orthorhombic BaO3Ti (space group Amm2), (010) in-plane biaxial strain of +1.5% / PBEsol / longest Ba–X distance (X = first-shell neighbor) 2.973 Å / ε⊥ (normal to the (010) plane) -0.633 %